DFT results

1. monoclinic Ag2GaCl6 [C2/c, #15]: r2SCAN+rVV10 Ag-4d N(E_F) per eV per Ag atom 0.64, Ga-4s N(E_F) per eV per Ga atom 0.002, Ga-4p N(E_F) per eV per Ga atom 0.007, Cl-3p N(E_F) per eV per Cl atom 0.30